Simulation summary

compound, case, method, remark, result
gaseous acnac, name: the neutral radical of the 4-methylamino-3-penten-2-onato ligand, ωB97X-D3(BJ), -, bond length r(C-O) 1.226 angstrom
"amorphous SiO₂ after drying, with exposed, strained Si and a free OH coverage of 1.4 per nm²", "reaction PH2(tBu) → C4H10P* + H* (by P-H scission, with the H going to the surface's O, opening one of the surface's Si-O bonds; PH2(tBu) = (tert-butyl)phosphine), 1.45 nm² cell, gas at 10 Pa", transition-state theory on ωB97M-V//r2SCAN+rVV10, r2SCAN+rVV10 missed its lab check on sticking probabilities; one patch of a glass that a learned potential made; the slab has a lower form, "Arrhenius activation energy for reaction from the adsorbed state (250 °C) 1.06 eV; base-10 logarithm of the unimolecular rate constant from the adsorbed state in s⁻¹ at 250 °C 2.9; log10 of the backward rate constant (s⁻¹) at 250 °C 1.9; lg(rf / s⁻¹) per site, reverse reaction excluded, T = 250 °C 0.1"
reduced-density amorphous InGaZnO₄ (ρ = 4.75 g cm⁻³), "In atom (bonded to 6 O at 2.05 to 2.42 Å), defect-free, quenched sample 6", r2SCAN, "such values missed their lab check, which had only other elements; a learned potential made the glass", ¹¹⁵In C_Q 362 MHz; EFG asymmetry parameter η 0.37
"K–Ir pair (neutral atoms, isolated)", "lowest electronic state found, relative to the separate atoms", scalar-relativistic MP2, "not checked against measurements; lacks spin-orbit coupling, which matters here", interaction energy ΔE_int at 1 Å 137.3 eV; interaction energy ΔE_int at 1.1 Å 85.25 eV; interaction energy ΔE_int at 1.2 Å 53.15 eV; interaction energy ΔE_int at 1.3 Å 32.74 eV; interaction energy ΔE_int at 1.4 Å 19.62 eV; interaction energy ΔE_int at 1.8 Å 1.181 eV
bare Rh(111) slab, "C atom (in C4H12N2Si; bonded to 3 H and N; one of 4 alike) of reacted SiH2(NMe2)2 (split into C4H12N2Si (on Rh) and 2 × H (on Rh)), coverage 1.01 per nm²", r2SCAN ΔSCF on r2SCAN+rVV10 geometries, not checked against measurements; other products may be lower, "initial-state part of the C 1s shift (relative to C bonded to 3 H and N in gaseous SiH2(NMe2)2, after adding the adsorbate-free surface's work function) 1.57 eV"
NH3 adsorbed on amorphous HfO2 with 6.7 F per nm², "coverage 0.84 per nm², intact", r2SCAN+rVV10, "not checked against measurements; one small patch, and a learned potential made the glass; the surface is metastable, as it has a lower form; a bond of the surface opens", binding energy to the surface (negative if bound) -1.63 eV
β-Ga₂O₃(010) slab with a fluorinated surface holding 11.6 F per nm², "ligand transfer F* + AlCl(CH3)2 → Cl* + AlF(CH3)2, which hands Cl to a top Ga atom (originally bonded to 3 F and 2 O; already with 1 Cl in place of as many F), 1.37 nm² cell", HSE06-D3(BJ)//r2SCAN+rVV10, "r2SCAN+rVV10 missed its lab check on barriers; a higher saddle may lie on the way; the surface is metastable, as it has a lower form", "intrinsic activation energy (relative to the adsorbed reactant) 0.52 eV; relative energy of the transition state, with the separated reactants as zero -1.53 eV"
gas-phase reaction CH3C(CH2)NC(CH3)NC(CH3)CH3 → CH3C(CH2)NCNC(CH3)CH3 + CH3, -, a collision-limit estimate on CCSD(T)//PBE0-D3(BJ) with Lindemann falloff, not checked against measurements, log10 of the upper limit to the rate constant in s⁻¹ at 300 °C in 100 Pa of N₂ -12.6
second transition structure along the aqueous reaction pathway for water-induced Ge–Si scission in SiGe modeled as a Ge(SiH₃)F₂-SiH₃ cluster, "3 further explicit waters, in pure water, direct path with no adduct; at this point: 2 H transfers", ωB97M-V/SMD//B3LYP-D4, -, IAO atomic charge at the Ge centre 1.42 e; IAO partial charge of the leaving silicon atom -0.22 e
"O vacancy near the interface between amorphous HfO₂ and monolayer MoS₂, HfO₂ on top", "2.1 Å into the amorphous HfO2 from interface 1, at a site bonded to 3 Hf", r2SCAN+rVV10, one site in one model; shallow levels aren't counted; a lower structure may be missing, thermodynamically stable charge state over the entire 1L-MoS₂ band gap 2 e
"H-covered Si0.5Ge0.5(001)-2×1, strained to the lattice of Si (−2.0%)", "reaction GeH4(g) + H* → GeH3* + H2(g) (exchange with a surface group; the molecule's Ge atom gives one of its own H atoms to the leaving group, and takes the surface's) at a surface Si atom, 2.36 nm² cell", transition-state theory on rev-vdW-DF2//r2SCAN+rVV10, not checked against measurements; a lower path may exist; one random arrangement of the alloy, "log10(rate/s⁻¹) per free site from the gas at 1 Torr, 400 °C -8.2; log10(rate/s⁻¹) per free site from the gas at 1 Torr, 600 °C -5.1; log10(rate/s⁻¹) per free site from the gas at 1 Torr, 800 °C -3.1; log10(rate/s⁻¹) per free site from the gas at 1 Torr, 1000 °C -1.7"
addition reaction MoO₂Cl₂ + NH₃ → Mo(NH₂O)(OH)Cl₂ in the gas phase, -, CCSD(T)//ωB97X-D3(BJ), "not checked against measurements; spin-contaminated; part of the path wasn't followed, so the barrier may be higher; its basis overbinds saddles with such heavy atoms, so the barrier is probably too low", singlet TS enthalpy at 298 K with respect to the isolated reactants (step 1 of 2) 261.1 kJ/mol